DFT results

[r2SCAN+U] Hg₂Mn₂SF₆ (Fd3̄m, no. 227): electron density of states mass = 0.43 m_e, effective density of conduction states at 300 K = 7.1e+18 per cm³, distance to the next conduction band of its spin = 2.42 eV, hole mass = 3.3 m_e, hole density of states mass = 5.2 m_e, effective density of valence states at 300 K = 3e+20 per cm³
[DFT-r2SCAN] Bi₁₄WO₂₄ (P1, no. 1): electron density of states mass = 1.6 m_e, effective density of conduction states at 300 K = 4.9e+19 per cm³, distance to the next conduction band = 0.20 eV, hole mass = 5.9 m_e, hole density of states mass = 6.5 m_e, effective density of valence states at 300 K = 4.2e+20 per cm³
[r2SCAN+rVV10] Sr₂MnAs₂ (Ibam, no. 72): electron density of states mass = 0.58 m_e, effective density of conduction states at 300 K = 1.1e+19 per cm³, distance to the next conduction band of its spin = 0.08 eV, hole mass = 1.5 m_e, hole density of states mass = 3.0 m_e, effective density of valence states at 300 K = 1.3e+20 per cm³
[r2SCAN+rVV10] LaBiO2Br2 (P4mm): electron density of states mass = 0.29 m_e, effective density of conduction states at 300 K = 4e+18 per cm³, distance to the next conduction band = 1.52 eV, hole mass = 1.7 m_e, hole density of states mass = 3.1 m_e, effective density of valence states at 300 K = 1.4e+20 per cm³
[DFT-r2SCAN] LiMg₃(PO₄)(P₂O₇) (Pnma, no. 62): electron density of states mass = 0.50 m_e, effective density of conduction states at 300 K = 8.8e+18 per cm³, distance to the next conduction band = 1.39 eV, hole mass = 8.9 m_e, hole density of states mass = 8.7 m_e, effective density of valence states at 300 K = 6.4e+20 per cm³
[DFT-r2SCAN] RbNTeO3F4 (P-1): electron density of states mass = 8.9 m_e, effective density of conduction states at 300 K = 6.7e+20 per cm³, distance to the next conduction band = 0.01 eV, hole density of states mass = 20 m_e, effective density of valence states at 300 K = 2.3e+21 per cm³, distance to the next valence band = 0.04 eV
[DFT-r2SCAN] LiVFeSi (F4̄3m, no. 216): electron density of states mass = 1.3 m_e, effective density of conduction states at 300 K = 3.5e+19 per cm³, distance to the next conduction band = 0.83 eV, hole mass = 0.99 m_e, hole density of states mass = 4.1 m_e, effective density of valence states at 300 K = 2.1e+20 per cm³
[r2SCAN+rVV10] Ag₂HgIBr₃ (Cm, no. 8): electron density of states mass = 0.32 m_e, effective density of conduction states at 300 K = 4.5e+18 per cm³, distance to the next conduction band = 1.78 eV, hole mass = 1.5 m_e, hole density of states mass = 3.8 m_e, effective density of valence states at 300 K = 1.9e+20 per cm³
[r2SCAN+rVV10] cadmium tetrabromoaluminate (C2/m, no. 12): electron density of states mass = 0.63 m_e, effective density of conduction states at 300 K = 1.2e+19 per cm³, distance to the next conduction band = 1.18 eV, hole mass = 3.0 m_e, hole density of states mass = 3.2 m_e, effective density of valence states at 300 K = 1.5e+20 per cm³
[r2SCAN+rVV10] Ag2CdSnS4 (I-42m): electron density of states mass = 0.13 m_e, effective density of conduction states at 300 K = 1.2e+18 per cm³, distance to the next conduction band = 2.22 eV, hole mass = 0.86 m_e, hole density of states mass = 1.7 m_e, effective density of valence states at 300 K = 5.4e+19 per cm³
[DFT-r2SCAN] TlAgRhF₆ (P312, no. 149): electron density of states mass = 14 m_e, effective density of conduction states at 300 K = 1.3e+21 per cm³, distance to the next conduction band of its spin = 2.21 eV, hole mass = 5.8 m_e, hole density of states mass = 5.2 m_e, effective density of valence states at 300 K = 3e+20 per cm³
[r2SCAN+rVV10] C₁₉H₁₁Br₂NO (P1̄, no. 2): electron density of states mass = 3.9 m_e, effective density of conduction states at 300 K = 1.9e+20 per cm³, distance to the next conduction band = 0.13 eV, hole mass = 5.0 m_e, hole density of states mass = 6.2 m_e, effective density of valence states at 300 K = 3.9e+20 per cm³
[DFT-r2SCAN] NaAc₂NbO₆ (P2₁/c, no. 14): electron density of states mass = 2.4 m_e, effective density of conduction states at 300 K = 9.1e+19 per cm³, distance to the next conduction band = 0.16 eV, hole mass = 4.4 m_e, hole density of states mass = 8.4 m_e, effective density of valence states at 300 K = 6.2e+20 per cm³
[r2SCAN+rVV10] Ba₃PdBi₂ (Pnma, no. 62): electron density of states mass = 0.66 m_e, effective density of conduction states at 300 K = 1.3e+19 per cm³, distance to the next conduction band = 0.00 eV, hole mass = 0.50 m_e, hole density of states mass = 1.7 m_e, effective density of valence states at 300 K = 5.6e+19 per cm³
[r2SCAN+U] MgNb₂V₂O₈ (C2, no. 5): electron density of states mass = 11 m_e, effective density of conduction states at 300 K = 9.2e+20 per cm³, distance to the next conduction band of its spin = 0.02 eV, hole mass = 10 m_e, hole density of states mass = 15 m_e, effective density of valence states at 300 K = 1.4e+21 per cm³
[r2SCAN+rVV10] CaYAgTe3 (C2/m): electron density of states mass = 0.42 m_e, effective density of conduction states at 300 K = 6.8e+18 per cm³, distance to the next conduction band = 0.53 eV, hole mass = 0.37 m_e, hole density of states mass = 0.59 m_e, effective density of valence states at 300 K = 1.1e+19 per cm³
[r2SCAN+rVV10] BaCaSe₂ (P6₃/mmc, no. 194): electron density of states mass = 1.3 m_e, effective density of conduction states at 300 K = 3.7e+19 per cm³, distance to the next conduction band = 0.62 eV, hole mass = 0.50 m_e, hole density of states mass = 0.65 m_e, effective density of valence states at 300 K = 1.3e+19 per cm³
[r2SCAN+U] AlMoF6 (Fm-3m): electron density of states mass = 1.6 m_e, effective density of conduction states at 300 K = 4.9e+19 per cm³, distance to the next conduction band of its spin = 0.28 eV, hole mass = 3.8 m_e, hole density of states mass = 5.7 m_e, effective density of valence states at 300 K = 3.4e+20 per cm³
[r2SCAN+rVV10] Na3La2UTe6 (C2/m): electron density of states mass = 1.2 m_e, effective density of conduction states at 300 K = 3.4e+19 per cm³, distance to the next conduction band of its spin = 0.26 eV, hole mass = 9.7 m_e, hole density of states mass = 9.3 m_e, effective density of valence states at 300 K = 7.1e+20 per cm³
[DFT-r2SCAN] huntite-type gadolinium gallium borate: electron density of states mass = 22 m_e, effective density of conduction states at 300 K = 2.5e+21 per cm³, distance to the next conduction band of its spin = 0.00 eV, distance to the conduction bottom of the other spin = 1.18 eV, hole mass = 5.2 m_e, hole density of states mass = 7.6 m_e
[DFT-r2SCAN] CdAsP (I2₁2₁2₁, no. 24): electron density of states mass = 0.38 m_e, effective density of conduction states at 300 K = 6e+18 per cm³, distance to the next conduction band = 2.15 eV, hole mass = 0.57 m_e, hole density of states mass = 1.0 m_e, effective density of valence states at 300 K = 2.6e+19 per cm³
[r2SCAN+rVV10] CuOs2F12 (P-1): electron density of states mass = 25 m_e, effective density of conduction states at 300 K = 3.2e+21 per cm³, distance to the next conduction band of its spin = 0.89 eV, hole mass = 15 m_e, hole mass within layers = 17 m_e, hole density of states mass = 13 m_e
[DFT-r2SCAN] Na₃Sc(PO₄)₂ (C2/m, no. 12): electron density of states mass = 4.2 m_e, effective density of conduction states at 300 K = 2.2e+20 per cm³, distance to the next conduction band = 0.16 eV, hole mass = 3.3 m_e, hole density of states mass = 4.1 m_e, effective density of valence states at 300 K = 2.1e+20 per cm³
[DFT-r2SCAN] CaNpO₂(SeO₃)₂ (P1̄, no. 2): electron density of states mass = 17 m_e, effective density of conduction states at 300 K = 1.7e+21 per cm³, distance to the next conduction band of its spin = 0.07 eV, hole density of states mass = 32 m_e, effective density of valence states at 300 K = 4.5e+21 per cm³, distance to the next valence band of its spin = 0.41 eV